DFT results

compound  case  theory  bond length from Cr to oxo [Å]  bond length from Cr to hydroxide [Å]
[CrO3(OH)]− in water  tetrahedral, singlet  B3LYP-D4/C-PCM with no outer waters  1.605  1.797